First-principles data

Q: What does r²SCAN give for Ru$_{2}$CaC$_{2}$ [Fddd]?
A: The intensity reflection coefficient at 450 nm is 47 %, the intensity reflection coefficient at 550 nm is 50 %, the intensity reflection coefficient at 633 nm is 49 % and the intensity reflection coefficient at 650 nm is 49 %.

Q: What does r²SCAN give for Y$_{6}$SiP$_{2}$Se$_{3}$ [C2/m]?
A: The intensity reflection coefficient at 450 nm is 27 %, the intensity reflection coefficient at 550 nm is 27 %, the intensity reflection coefficient at 633 nm is 28 % and the intensity reflection coefficient at 650 nm is 28 %.

Task: estimate the r²SCAN result for PtRuY$_{4}$ [C2/c].
Answer: intensity reflection coefficient at 450 nm 48 %, intensity reflection coefficient at 550 nm 47 %, intensity reflection coefficient at 633 nm 48 % and intensity reflection coefficient at 650 nm 49 %

Task: estimate the r²SCAN result for Sc3CuAu2In3 [P-62m].
Answer: intensity reflection coefficient at 450 nm 45 %, intensity reflection coefficient at 550 nm 54 %, intensity reflection coefficient at 633 nm 57 % and intensity reflection coefficient at 650 nm 58 %

Task: estimate the r²SCAN result for ZnCuPt$_{2}$Sc$_{2}$ [Ibam].
Answer: intensity reflection coefficient at 450 nm 52 %, intensity reflection coefficient at 550 nm 56 %, intensity reflection coefficient at 633 nm 56 % and intensity reflection coefficient at 650 nm 56 %

Task: estimate the r²SCAN result for Co$_{2}$LaSiP [I4mm].
Answer: intensity reflection coefficient at 450 nm 40 %, intensity reflection coefficient at 550 nm 41 %, intensity reflection coefficient at 633 nm 45 % and intensity reflection coefficient at 650 nm 46 %

Task: estimate the r²SCAN result for IrCaGe$_{2}$ [Cmcm].
Answer: intensity reflection coefficient at 450 nm 40 %, intensity reflection coefficient at 550 nm 47 %, intensity reflection coefficient at 633 nm 52 % and intensity reflection coefficient at 650 nm 54 %

Task: estimate the r²SCAN result for Sr3Au3Ge2 [Cmcm].
Answer: intensity reflection coefficient at 450 nm 45 %, intensity reflection coefficient at 550 nm 54 %, intensity reflection coefficient at 633 nm 53 % and intensity reflection coefficient at 650 nm 53 %

Q: What does r²SCAN give for Zn$_{3}$Ti$_{5}$ [P4/mmm]?
A: The intensity reflection coefficient at 450 nm is 54 %, the intensity reflection coefficient at 550 nm is 55 %, the intensity reflection coefficient at 633 nm is 60 % and the intensity reflection coefficient at 650 nm is 60 %.

Q: What does r²SCAN give for Ag$_{6}$BaP$_{2}$ [P4/mmm]?
A: The intensity reflection coefficient at 450 nm is 44 %, the intensity reflection coefficient at 550 nm is 43 %, the intensity reflection coefficient at 633 nm is 41 % and the intensity reflection coefficient at 650 nm is 42 %.

Task: estimate the r²SCAN result for MgNi6Al8 [R-3].
Answer: intensity reflection coefficient at 450 nm 38 %, intensity reflection coefficient at 550 nm 43 %, intensity reflection coefficient at 633 nm 45 % and intensity reflection coefficient at 650 nm 46 %

Q: What does r²SCAN+rVV10 give for Ni$_{2}$Te$_{3}$ [R$\bar{3}$m]?
A: The intensity reflection coefficient at 450 nm is 54 %, the intensity reflection coefficient at 550 nm is 62 %, the intensity reflection coefficient at 633 nm is 66 % and the intensity reflection coefficient at 650 nm is 67 %.

Q: What does r²SCAN give for Ca2Pt4Al3Ge [P-4m2]?
A: The intensity reflection coefficient at 450 nm is 56 %, the intensity reflection coefficient at 550 nm is 64 %, the intensity reflection coefficient at 633 nm is 61 % and the intensity reflection coefficient at 650 nm is 62 %.

Task: estimate the r²SCAN result for IrVTi$_{2}$ [P4/mmm].
Answer: intensity reflection coefficient at 450 nm 48 %, intensity reflection coefficient at 550 nm 53 %, intensity reflection coefficient at 633 nm 58 % and intensity reflection coefficient at 650 nm 59 %

Task: estimate the r²SCAN result for AlCo$_{2}$Mg$_{3}$La$_{2}$ [Cm].
Answer: intensity reflection coefficient at 450 nm 53 %, intensity reflection coefficient at 550 nm 51 %, intensity reflection coefficient at 633 nm 51 % and intensity reflection coefficient at 650 nm 51 %

Task: estimate the r²SCAN result for AlZn$_{3}$Au$_{4}$Sr$_{2}$ [P$\bar{4}$m2].
Answer: intensity reflection coefficient at 450 nm 66 %, intensity reflection coefficient at 550 nm 69 %, intensity reflection coefficient at 633 nm 71 % and intensity reflection coefficient at 650 nm 71 %

Task: estimate the r²SCAN result for Bi$_{2}$Pd$_{3}$Se [C2/c].
Answer: intensity reflection coefficient at 450 nm 61 %, intensity reflection coefficient at 550 nm 64 %, intensity reflection coefficient at 633 nm 66 % and intensity reflection coefficient at 650 nm 66 %

Task: estimate the r²SCAN result for AlHo$_{2}$ [Pnma].
Answer: intensity reflection coefficient at 450 nm 48 %, intensity reflection coefficient at 550 nm 52 %, intensity reflection coefficient at 633 nm 52 % and intensity reflection coefficient at 650 nm 53 %

Q: What does r²SCAN give for AlAuHf$_{2}$ [P4/mmm]?
A: The intensity reflection coefficient at 450 nm is 49 %, the intensity reflection coefficient at 550 nm is 53 %, the intensity reflection coefficient at 633 nm is 55 % and the intensity reflection coefficient at 650 nm is 55 %.

Task: estimate the r²SCAN result for Pd5CuGa6 [Cmmm].
Answer: intensity reflection coefficient at 450 nm 51 %, intensity reflection coefficient at 550 nm 59 %, intensity reflection coefficient at 633 nm 62 % and intensity reflection coefficient at 650 nm 63 %

Q: What does r²SCAN give for TiMo2 [I4/mmm]?
A: The intensity reflection coefficient at 450 nm is 61 %, the intensity reflection coefficient at 550 nm is 59 %, the intensity reflection coefficient at 633 nm is 61 % and the intensity reflection coefficient at 650 nm is 61 %.

Q: What does r²SCAN give for Ca4RuZn [C2/c]?
A: The intensity reflection coefficient at 450 nm is 54 %, the intensity reflection coefficient at 550 nm is 63 %, the intensity reflection coefficient at 633 nm is 65 % and the intensity reflection coefficient at 650 nm is 65 %.

Task: estimate the r²SCAN result for GaIn$_{2}$Ir$_{2}$NiTi$_{3}$ [Amm2].
Answer: intensity reflection coefficient at 450 nm 53 %, intensity reflection coefficient at 550 nm 54 %, intensity reflection coefficient at 633 nm 56 % and intensity reflection coefficient at 650 nm 57 %

Q: What does r²SCAN give for Ca6Zn5In [Cmmm]?
A: The intensity reflection coefficient at 450 nm is 59 %, the intensity reflection coefficient at 550 nm is 55 %, the intensity reflection coefficient at 633 nm is 47 % and the intensity reflection coefficient at 650 nm is 49 %.

Task: estimate the r²SCAN result for Mg3Zn5 [Cmmm].
Answer: intensity reflection coefficient at 450 nm 88 %, intensity reflection coefficient at 550 nm 88 %, intensity reflection coefficient at 633 nm 87 % and intensity reflection coefficient at 650 nm 86 %

Task: estimate the r²SCAN result for PtPd$_{2}$Co [P4mm].
Answer: intensity reflection coefficient at 450 nm 66 %, intensity reflection coefficient at 550 nm 70 %, intensity reflection coefficient at 633 nm 72 % and intensity reflection coefficient at 650 nm 73 %

Task: estimate the r²SCAN result for ScRh3 [I4/mmm].
Answer: intensity reflection coefficient at 450 nm 60 %, intensity reflection coefficient at 550 nm 63 %, intensity reflection coefficient at 633 nm 64 % and intensity reflection coefficient at 650 nm 65 %

Task: estimate the r²SCAN+U result for Ti$_{2}$CeSrO$_{6}$ [I$\bar{4}$2m].
Answer: intensity reflection coefficient at 450 nm 13 %, intensity reflection coefficient at 550 nm 11 %, intensity reflection coefficient at 633 nm 9 % and intensity reflection coefficient at 650 nm 8 %

Q: What does r²SCAN give for CuPdRhMg [F$\bar{4}$3m]?
A: The intensity reflection coefficient at 450 nm is 58 %, the intensity reflection coefficient at 550 nm is 61 %, the intensity reflection coefficient at 633 nm is 62 % and the intensity reflection coefficient at 650 nm is 62 %.

Task: estimate the r²SCAN result for Sc4Cu2GaAl [R-3m].
Answer: intensity reflection coefficient at 450 nm 42 %, intensity reflection coefficient at 550 nm 48 %, intensity reflection coefficient at 633 nm 49 % and intensity reflection coefficient at 650 nm 50 %

Task: estimate the r²SCAN result for V13Rh3 [Amm2].
Answer: intensity reflection coefficient at 450 nm 57 %, intensity reflection coefficient at 550 nm 60 %, intensity reflection coefficient at 633 nm 63 % and intensity reflection coefficient at 650 nm 64 %

Task: estimate the r²SCAN result for Zn$_{3}$Rh$_{2}$Ca$_{2}$ [C2/m].
Answer: intensity reflection coefficient at 450 nm 51 %, intensity reflection coefficient at 550 nm 53 %, intensity reflection coefficient at 633 nm 58 % and intensity reflection coefficient at 650 nm 58 %